First-principles data

Compound	Space group	Method	Remark	Result
rhombohedral Sn<sub>5</sub>Te<sub>6</sub>	#166	r2SCAN+rVV10	-	heat of formation -0.27 eV/atom
trigonal dysprosium oxysulfide (Dy<sub>2</sub>O<sub>2</sub>S)	#164	DFT-HSE06	4f levels left out	theoretical band gap 4.09 eV